Computed values

ZnMgCaN2 (P2/c); PBE; polycrystalline transverse sound velocity: 4.303 km/s; Θ_D (elastic): 602.7 K
NiPtCoMn (Pmm2), (100) plane strained biaxially by +1%, remaining dimensions unchanged; LDA; calculated E_g: 0.0 eV
C1b MnNiSb; LDA; net magnetization: 1.3 Bohr magnetons per atom [measured: saturation moment per atom = 1.33 μB (C1_b half-Heusler)]
Ba10InAl10Sb (Pmm2); r2SCAN; mean atomic volume: 33 A^3/atom